Computed values

Q: What does RPBE ΔSCF on r2SCAN+rVV10 geometries give for a surface Ta atom (bonded to 5 N, and to O of the adsorbate; 0.5 Å below the adsorbate-free surface's top heavy atom; one of 2 alike) beside intact adsorbed O2 on TaN(100) (cubic, clean, distorted) (coverage 0.65 per nm²) (remark: its lab check passed, but had no case like this; the thin slab distorts; the surface is metastable, as it has a lower form; the slab is probably too thin, so it may be 0.4 eV off; at best metastable, as a reacted form is lower)?
A: The ΔE<sub>B</sub>(Ta 4f7/2) relative to the substrate line is -0.16 eV.

Q: What does r2SCAN ΔSCF on r2SCAN+rVV10 geometries give for a Ta atom (in C6H21HfN3O4Ta; bonded to 4 O, and to 2 O of the surface) of the adsorbed product of the step Ta-O-H* + Hf(NMe2)4 → Ta-O-Hf(NMe2)3* + HNMe2 (earlier: TaCl5 binds at O-H and loses Cl as HCl, then H2O replaces the grafted group's Cl with OH, releasing HCl (four times)) on hydroxylated α-cristobalite SiO<sub>2</sub>(101) (single silanols, 4.9 OH/nm²) (coverage 0.61 per nm²) (remark: not checked against measurements; the product may have lower forms; less sure, as electrons probably drifted into a level that the hole pulls down; less sure for a transition metal in a compound)?
A: The Ta 4f7/2 CLS relative to Ta coordinated to 5 Cl in an isolated TaCl<sub>5</sub> molecule is -2.03 eV and the final-state component ΔE<sub>final</sub> of the Ta 4f7/2 shift from Ta bonded to 5 Cl in TaCl<sub>5</sub> gas is -0.32 eV.